Simulation summary

When HfSi3O8 in C222 is calculated with DFT (PBEsol), the lowest ω_opt(Γ) (< 0 if imaginary) is 134.3 cm^-1, the mean clamped-ion dielectric constant is 3.654 and the n_avg (long-wavelength limit, mean over directions) is 1.912.
When MoSiC2 in P6_3mc (-1% isotropic strain within the (0001) plane) is calculated with MACE-MPA-0 (machine-learned potential), the lowest ω_opt(Γ) (< 0 if imaginary) is 80.36 cm^-1.
When HfSnSiGeO8 in I-4m2 is calculated with SevenNet-0 (machine-learned potential), the lowest ω_opt(Γ) (< 0 if imaginary) is 122.3 cm^-1.
We ran rVV10 on GeSb2Se4 in R3m and found that its lowest ω_opt(Γ) (< 0 if imaginary) is 36.76 cm^-1.
When ordered Mg0.5Zn0.5O in R-3m is calculated with DFT (PBE), the lowest ω_opt(Γ) (< 0 if imaginary) is 151.2 cm^-1 and the mean clamped-ion dielectric constant is 4.066.
We ran PET-OMAD-S (machine-learned potential) on ordered Ga0.5In0.5P0.5Sb0.5 in Pmm2 (-2% isotropic strain within the (001) plane) and found that its lowest ω_opt(Γ) (< 0 if imaginary) is 52.89 cm^-1.
We ran PET-MAD-S 1.6 (machine-learned potential) on zinc-blende FeN in F-43m (-2.4% isotropic strain within the (001) plane) and found that its lowest ω_opt(Γ) (< 0 if imaginary) is 675.1 cm^-1.
We ran PET-MAD-S 1.6 (machine-learned potential) on a two-dimensional crystal of TeMoO6 and found that its lowest ω_opt(Γ) (< 0 if imaginary) is 75.74 cm^-1.
We ran DFT (PBE) on Ti3AlC in Pm-3m and found that its lowest ω_opt(Γ) (< 0 if imaginary) is 219.6 cm^-1.
When K2PtC2 in P-3m1 (+1% uniaxial strain along [11-20]) is calculated with DFT (PBE), the lowest ω_opt(Γ) (< 0 if imaginary) is 51.49 cm^-1.
When ordered Ge0.1Si0.9 in I-4 is calculated with DFT (PBE), the lowest ω_opt(Γ) (< 0 if imaginary) is 149.1 cm^-1, the mean clamped-ion dielectric constant is 13.37 and the n_avg (long-wavelength limit, mean over directions) is 3.656.
When MgGeO3 in R32 is calculated with DFT (PBE), the lowest ω_opt(Γ) (< 0 if imaginary) is 201.3 cm^-1, the mean clamped-ion dielectric constant is 3.867, the n_avg (long-wavelength limit, mean over directions) is 1.966 and the linear birefringence (e-ray index minus o-ray index) is 0.043. In experiments on MgGeO3 (phase not stated), the refractive index is 1.759 (at 589 nm, greatest principal value).